DFT results

## ZnSe/Hg0.5Zn0.5S0.875Te0.125 on ZnSe(001)
HSE06 with spin–orbit coupling results
conduction-band offset (Hg$_{0.5}$Zn$_{0.5}$S$_{0.875}$Te$_{0.125}$ minus ZnSe): -1.045 eV
valence-band offset (ZnSe minus Hg$_{0.5}$Zn$_{0.5}$S$_{0.875}$Te$_{0.125}$): -0.096 eV
calculated band gap of ZnSe: 2.323 eV
calculated band gap of Hg$_{0.5}$Zn$_{0.5}$S$_{0.875}$Te$_{0.125}$: 1.182 eV

## interface of AlP$_{0.5625}$As$_{0.4375}$ with Ga$_{0.5625}$Al$_{0.4375}$As (substrate: GaAs$_{0.8125}$P$_{0.1875}$(001))
HSE06 with spin–orbit coupling results
conduction-band offset (Ga0.5625Al0.4375As minus AlP0.5625As0.4375): 0.505 eV
valence-band offset (AlP0.5625As0.4375 minus Ga0.5625Al0.4375As): -0.589 eV
calculated band gap of AlP0.5625As0.4375: 1.969 eV
calculated band gap of Ga0.5625Al0.4375As: 1.884 eV

## interface of Ga$_{0.3125}$In$_{0.6875}$As with In$_{0.25}$Al$_{0.75}$As$_{0.6875}$Sb$_{0.3125}$ (substrate: InP(001))
HSE06 with spin–orbit coupling results
conduction-band offset (In0.25Al0.75As0.6875Sb0.3125 minus Ga0.3125In0.6875As): 1.040 eV
valence-band offset (Ga0.3125In0.6875As minus In0.25Al0.75As0.6875Sb0.3125): 0.052 eV
calculated band gap of Ga0.3125In0.6875As: 0.477 eV
calculated band gap of In$_{0.25}$Al$_{0.75}$As$_{0.6875}$Sb$_{0.3125}$: 1.570 eV

## interface of Ga0.125In0.875Sb with Ga0.5In0.5Sb (substrate: Ga0.125In0.875Sb(001))
HSE06 with spin–orbit coupling results
remark: a layer has next to no gap
conduction-band offset (Ga0.5In0.5Sb minus Ga0.125In0.875Sb): -0.007 eV
valence-band offset (Ga0.125In0.875Sb minus Ga0.5In0.5Sb): -0.094 eV
calculated band gap of Ga0.125In0.875Sb: 0.051 eV
calculated band gap of Ga0.5In0.5Sb: -0.049 eV

## Sr0.5Ca0.5SnO3/SrHfO3 on Sr0.5Ca0.5SnO3(001)
a dielectric-dependent hybrid with spin–orbit coupling results
remark: this method failed a lab check: barrier for electrons
conduction-band offset (SrHfO$_{3}$ minus Sr$_{0.5}$Ca$_{0.5}$SnO$_{3}$): 1.980 eV

## interface of In$_{0.125}$Al$_{0.375}$Ga$_{0.5}$N with Al$_{0.8125}$In$_{0.1875}$N (substrate: ZnO(0001))
HSE06 with spin–orbit coupling results
conduction-band offset (Al0.8125In0.1875N minus In0.125Al0.375Ga0.5N): 0.309 eV
calculated band gap of In$_{0.125}$Al$_{0.375}$Ga$_{0.5}$N: 3.211 eV
calculated band gap of Al0.8125In0.1875N: 3.665 eV

## interface of Ga$_{0.4375}$Al$_{0.5625}$P with AlP (substrate: GaP(001))
HSE06 with spin–orbit coupling results
conduction-band offset (AlP minus Ga0.4375Al0.5625P): -0.269 eV
valence-band offset (Ga0.4375Al0.5625P minus AlP): 0.262 eV
calculated band gap of Ga0.4375Al0.5625P: 2.211 eV
calculated band gap of AlP: 2.204 eV

## interface of Al$_{0.625}$In$_{0.375}$P with GaP$_{0.375}$As$_{0.625}$ (substrate: GaAs(001))
HSE06 with spin–orbit coupling results
conduction-band offset (GaP0.375As0.625 minus Al0.625In0.375P): 0.151 eV
valence-band offset (Al0.625In0.375P minus GaP0.375As0.625): -0.687 eV
calculated band gap of Al0.625In0.375P: 2.141 eV
calculated band gap of GaP0.375As0.625: 1.605 eV

## interface of In$_{0.3125}$Al$_{0.3125}$Ga$_{0.375}$As with Ga$_{0.75}$In$_{0.25}$As (substrate: In$_{0.625}$Ga$_{0.375}$P(001))
HSE06 with spin–orbit coupling results
conduction-band offset (Ga0.75In0.25As minus In0.3125Al0.3125Ga0.375As): -0.289 eV
valence-band offset (In0.3125Al0.3125Ga0.375As minus Ga0.75In0.25As): -0.144 eV
calculated band gap of In$_{0.3125}$Al$_{0.3125}$Ga$_{0.375}$As: 1.342 eV
calculated band gap of Ga0.75In0.25As: 0.909 eV

## interface of ZnS$_{0.375}$Se$_{0.3125}$Te$_{0.3125}$ with Zn$_{0.375}$Hg$_{0.625}$Se (substrate: InP(001))
HSE06 with spin–orbit coupling results
conduction-band offset (Zn0.375Hg0.625Se minus ZnS0.375Se0.3125Te0.3125): -1.364 eV
valence-band offset (ZnS0.375Se0.3125Te0.3125 minus Zn0.375Hg0.625Se): -0.009 eV
calculated band gap of ZnS$_{0.375}$Se$_{0.3125}$Te$_{0.3125}$: 1.881 eV
calculated band gap of Zn0.375Hg0.625Se: 0.507 eV

## InAs0.625P0.375/In0.5Ga0.5As on InP(001)
HSE06 with spin–orbit coupling results
conduction-band offset (In$_{0.5}$Ga$_{0.5}$As minus InAs$_{0.625}$P$_{0.375}$): 0.004 eV
valence-band offset (InAs$_{0.625}$P$_{0.375}$ minus In$_{0.5}$Ga$_{0.5}$As): -0.049 eV
calculated band gap of InAs$_{0.625}$P$_{0.375}$: 0.697 eV
calculated band gap of In$_{0.5}$Ga$_{0.5}$As: 0.652 eV

## interface of Al$_{0.6875}$In$_{0.3125}$N with Ga$_{0.375}$Al$_{0.625}$N (substrate: GaN(0001))
HSE06 with spin–orbit coupling results
conduction-band offset (Ga0.375Al0.625N minus Al0.6875In0.3125N): 0.982 eV
calculated band gap of Al0.6875In0.3125N: 2.908 eV
calculated band gap of Ga0.375Al0.625N: 4.310 eV

## interface of Ga$_{0.1875}$Al$_{0.8125}$As with ZnSe (substrate: GaAs(110))
HSE06 with spin–orbit coupling results
remark: this method failed a lab check: barrier for electrons
conduction-band offset (ZnSe minus Ga0.1875Al0.8125As): -0.258 eV

## interface of PbHfO$_{3}$ with LaScO$_{3}$ (substrate: PbHfO$_{3}$(001))
a dielectric-dependent hybrid with spin–orbit coupling results
remark: this method failed a lab check: barrier for electrons
conduction-band offset (LaScO$_{3}$ minus PbHfO$_{3}$): 1.793 eV

## interface of β-Ga$_{1.75}$Al$_{0.25}$O$_{3}$ with β-Al$_{1.25}$In$_{0.5}$Ga$_{0.25}$O$_{3}$ (substrate: β-In$_{0.25}$Ga$_{1.75}$O$_{3}$(001))
a dielectric-dependent hybrid with spin–orbit coupling results
conduction-band offset (β-Al1.25In0.5Ga0.25O3 minus β-Ga1.75Al0.25O3): 0.349 eV
calculated band gap of β-Ga1.75Al0.25O3: 4.956 eV
calculated band gap of β-Al$_{1.25}$In$_{0.5}$Ga$_{0.25}$O$_{3}$: 5.525 eV

## interface of Zn$_{0.6875}$Mg$_{0.3125}$S$_{0.625}$Te$_{0.375}$ with ZnSe (substrate: GaAs(001))
HSE06 with spin–orbit coupling results
conduction-band offset (ZnSe minus Zn$_{0.6875}$Mg$_{0.3125}$S$_{0.625}$Te$_{0.375}$): -0.271 eV
valence-band offset (Zn$_{0.6875}$Mg$_{0.3125}$S$_{0.625}$Te$_{0.375}$ minus ZnSe): 0.435 eV
calculated band gap of Zn$_{0.6875}$Mg$_{0.3125}$S$_{0.625}$Te$_{0.375}$: 2.154 eV
calculated band gap of ZnSe: 2.318 eV